Calculated properties

crystal & symmetry & system & method & result & lab value \\
\hline
strontium disulfate (SrS$_2$O$_7$) & #205 & - & HSE06 hybrid DFT & theoretical min. direct gap 7.37 eV & - \\
Sc$_5$Zr$_2$Ta$_3$Os$_{10}$ & #12 & (0 0 1) slab & r2SCAN meta-GGA & workfunction 3.5 eV & - \\
IrGe2 & I41/acd & - & r2SCAN meta-GGA & K$_0$ 169 GPa & - \\
TiVO$_4$(OH) & #9 & - & r2SCAN+U+rVV10 & formation energy from the elements -2.4 eV atom⁻¹ & - \\
Pd$_2$CuAg & #123 & - & r2SCAN meta-GGA & V/N 15 Å3/atom & - \\
AcAl$_2$ & #141 & (1 1 4) slab & r2SCAN meta-GGA & workfunction 3.4 eV & - \\
tricopper arsenide (Cu$_3$As) & #139 & - & r2SCAN meta-GGA & formation energy from the elements 0.1 eV atom⁻¹ & Cu3As (phase not stated): formation enthalpy -0.0304 eV/atom (298 K) \\
MgNi$_{21}$In$_6$N$_7$ & #148 & - & r2SCAN meta-GGA & density ρ 8.64 g/cm³; energy above the convex hull of competing phases 13 meV per atom; E$_{coh}$ 4.36 eV atom⁻¹; electronic DOS g(E$_F$) 0.39 per eV per atom & - \\
CuGa$_3$Se$_5$ & #1 & - & r2SCAN+rVV10 & modulus of elasticity in shear 29 GPa; modulus of elasticity 72 GPa & - \\
VFe$_3$Co$_4$ & #229 & - & r2SCAN meta-GGA & K$_0$ 198 GPa & - \\
NbNiSn & #216 & H interstitial defect & r2SCAN meta-GGA & binding energy of a single interstitial H atom -0.48 eV; relaxation volume Ω$_{rel}$ of an interstitial hydrogen atom 4.9 Å3; net cell magnetic moment change ΔM for one added H atom 0.00 μB & - \\
HfTaSi & P-62m & (30-31) surface & r2SCAN meta-GGA & E$_{surf}$ 2.5 J/m² & - \\